First-principles data

Formula & Symmetry & Case & Theory & Remark & Result \\
\hline
CaAlSiN3 & P21 & (100) surface, 4.9 Å film & DFT (PBEsol) & - & electron affinity 1.39 eV \\
CuCo$_{3}$Nb$_{2}$ & #40 & (010) surface plane, 4.1 Å slab & DFT (r2SCAN) & - & surface energy 2.48 J/m2 \\
VNb$_{2}$TaN$_{4}$ & #156 & (11$\bar{2}$0) surface plane, 5.8 Å slab & DFT (PBEsol) & - & calculated band gap 0.00 eV \\
Cd$_{4}$MgO$_{5}$ & #139 & - & DFT (r2SCAN) & - & calculated band gap 0.38 eV \\
InPt$_{2}$Pr$_{2}$ & #127 & (100) surface plane, 3.9 Å slab & DFT (PBEsol) & - & work function 2.36 eV \\
ZnCsAs & #187 & - & vdW-DF3-opt1 & doubtful: the gap is so narrow that the bands may be crossed or inverted & calculated smallest direct gap 0.212 eV \\
SrGeOSe$_{2}$ & #19 & (100) surface plane, 9.3 Å slab & DFT (r2SCAN) & - & surface energy 0.58 J/m2 \\
γ-MoC & #187 & hafnium replacing molybdenum (HfMo), 1 of 18 replaced & hybrid DFT (HSE06) & - & density of states within about 0.4 eV of the Fermi level 0.213 states/eV per atom \\